surface reaction RhCl2(a) → RhCl(a) + Cl(a) over RhAl(110)
functional: non-spin-polarized r2SCAN+rVV10//rev-vdW-DF2
remark: the same calculation in rev-vdW-DF2 missed its lab check; these minima needn't be the lowest
activation barrier of the forward step, referenced to the local minimum just before the saddle point: 0.355 eV
ETS − E(local minimum just after the TS): 0.062 eV

InGaZnO4 glass, reaction Zn-O + H2O → Zn-OH + H-O of one molecule with one Zn-O bond, search over bonds of this kind, lowest result
functional: r2SCAN+rVV10
remark: this method missed its lab check on reaction energies; a learned potential made the glass; the search is unsure in glasses with a metal; includes a lasting rearrangement of the glass
reaction energy relative to the gas-phase molecule and the pristine glass (negative = exothermic): -0.66 eV

amorphous Ga2O3, O atom (neighbours Ga at 1.92 Å (which has 5 O), Ga at 1.96 Å (3 O), Ga at 2.03 Å (5 O), Ga at 2.10 Å (5 O); 3.53 Å from the defect) at an O vacancy (charge 0; the missing O was bonded to 3 Ga; nearest metals Ga at 1.2 Å, Ga at 1.9 Å, Ga at 2.5 Å, Ga at 3.3 Å and Ga at 3.4 Å), 1 eV broadening, energy scale calibrated to ZnO's measured peak
functional: r2SCAN with half a core hole
remark: such values missed their lab check; a learned potential made the glass; includes a lasting rearrangement of the glass
position of the 5th of 6 absorption peaks at the O K edge: 544.9 eV
position of the 6th of 6 absorption peaks at the O K edge: 546.7 eV

reaction W(cyclo[CCHCHCHCHCH])* → W* + cyclo[CCHCHCHCHCH]* on Si-terminated tetragonal WSi2(112)
functional: optB88-vdW//rev-vdW-DF2
remark: this method puts whole depositions too far uphill
energy change of the surface reaction, each species adsorbed on its own: 1.51 eV

amorphous In-Ga-Zn oxide (In:Ga:Zn = 1:2:1), Ga atom (bonded to 4 O; 3.67 Å from the defect) at interstitial H (charge +1; as a hydroxyl; nearest metals Zn at 2.5 Å, Zn at 2.5 Å, Zn at 2.5 Å, Ga at 3.2 Å and Ga at 3.2 Å)
functional: HSE06 on r2SCAN geometries
remark: such values missed their lab check; a learned potential made the glass; the sign means little, as η is near 1
quadrupole interaction constant C_Q of the ⁷¹Ga nucleus: 13.1 MHz

an extra O atom in amorphous Ta4N5, mean over cells, no tunneling
functional: PBEsol + harmonic transition-state theory on rescaled r2SCAN geometries and vibrations
remark: not checked against measurements; a most stable site has a host atom moved to another place, and a lower one may have been missed; a lower path may have been missed; for H in metallic glasses such barriers are mostly above the measured ones; a learned potential made the glass; may be off by several orders of magnitude
log₁₀[D(25 °C)/(m²/s)]: -63.3
log₁₀[D(100 °C)/(m²/s)]: -51.9
log₁₀[D(400 °C)/(m²/s)]: -31.8

AlN (P6_3mc), inversion domain boundary of the type IDB* on (10-10)
functional: r²SCAN
remark: not checked against measurements
fault energy per unit area: 245 mJ/m²

a stack of α-In2Se3-type In2S3 (fourfold side up), α-In2Se3-type In2S3 (fourfold side down) and α-In2Se3-type In2S3 (fourfold side down) (bottom to top) in AcBbA BaAcB AbBcA stacking, sites lettered from the bottom, anions in capitals
functional: HSE06-D3(BJ) on r2SCAN+rVV10 geometries
remark: not checked against measurements; rough, as the gap is nearly or fully closed
dipole potential step (upper vacuum relative to lower vacuum): -1762.9 mV
perpendicular 2D polarization P⊥ (positive from bottom to top): -15.609 pC/m

gas-phase reaction Ga(MeCp) → Ga + MeCp
functional: PBE0-D3(BJ)
shortest Ga-C separation between the reactant's central atom and its leaving ligand: 2.404 Å
largest Ga-C separation between the centre and the leaving ligand in the reactant: 2.429 Å
total Mayer-Wiberg bond order to the leaving ligand: 1.29
q_Bader(leaving ligand) in the reactant: -0.49 e
ΔE_elec for dissociation into unrelaxed fragments: 368 kJ/mol

gaseous TiBr3, name: titanium tribromide
functional: ωB97X-D3(BJ)
stockholder (Hirshfeld) charge on Ti: 0.40 e
Hirshfeld charge q(Br) per atom: -0.13 e
Hirshfeld Nα − Nβ for the Ti atom: 1.01
Hirshfeld ρs per Br atom: 0.00

HBr adsorbed on the clean Cu(111) surface, molecular adsorption, coverage 1.14 nm⁻²
functional: r2SCAN+rVV10
remark: at best metastable, as a reacted form is lower in r2SCAN+rVV10
net Bader charge of the adsorbate: 0.03 e
work function shift upon adsorption: -0.36 eV

amorphous In-Ga-Zn oxide (In:Ga:Zn = 2:2:1), Ga atom (neighbours O at 1.90, 1.91, 1.95 and 1.97 Å; H at 1.67 Å; nearest metal Zn at 2.88 Å; 1.67 Å from the defect) at interstitial H (charge -1; as H on metal; nearest metals Ga at 1.7 Å, Zn at 1.7 Å, In at 3.0 Å, Ga at 3.0 Å and In at 3.2 Å)
functional: HSE06 on r2SCAN geometries
remark: such values missed their lab check; a learned potential made the glass; usually not the lowest form at this charge; includes a lasting rearrangement of the glass; the sign means little, as η is near 1
quadrupole interaction constant C_Q of the ⁷¹Ga nucleus: -14.2 MHz
asymmetry parameter η of the electric field gradient tensor: 1

a-In-Zn-O (cation ratio In:Zn = 1:3), O atom (bonded to 1 In and 2 Zn; 2.54 Å from the defect) at interstitial H (charge -1; as H on metal; nearest metals Zn at 1.8 Å, Zn at 1.9 Å, In at 2.1 Å, Zn at 2.9 Å and Zn at 3.0 Å)
functional: HSE06 on r2SCAN geometries
remark: such values missed their lab check; a learned potential made the glass; usually not the lowest form at this charge
C_Q(¹⁷O): 5.40 MHz

free-standing (111) slab of polar orthorhombic (Pca21) Hf0.5Zr0.5O2 with 5 cation layers, polar along c, Hf and Zr ordered in alternate layers, after adsorption of 6 H2O on each face of the 45 Å² cell
functional: r2SCAN+rVV10
remark: not checked against measurements; includes the effect of the field from its faces' net charge
excess stress per surface in the direction of the 7.14 Å cell edge (positive values tensile): -1.09 N/m
surface excess stress per side of the slab, at right angles to the 7.14 Å cell axis (negative if compressive): -0.17 N/m
absolute off-diagonal in-plane component of the excess stress tensor per face, with one axis along the 7.14 Å cell edge: 0.16 N/m

a 2-atom Ru cluster on Si0.5Ge0.5(100)-(2×1), with one H on each dimer atom, lowest form found, including any reaction with the surface
functional: HSE06+D3(BJ)//r2SCAN+rVV10
remark: the same calculation in r2SCAN+rVV10 missed its lab check; an atom lies within the surface; it reacts with the surface, and a lower structure may well be missing
energy per atom to break the cluster up completely into isolated adatoms on the surface: 0.29 eV
binding energy per atom relative to free atoms (positive = bound): 4.07 eV

F_Ti in Ti(0001) (site depth 2.2 Å), fluorine relaxes away from the ideal site
functional: rev-vdW-DF2
remark: magnetic, but relaxed without spin; metastable, as a structure with a displaced host atom lies over 1 eV lower
F height above the topmost atoms of the clean surface: -1.38 Å
off-center displacement of F: 1.13 Å
shortest F–Ti distance: 2.10 Å
partial charge on F from Bader analysis: -0.88 e
maximal displacement magnitude among host atoms: 0.68 Å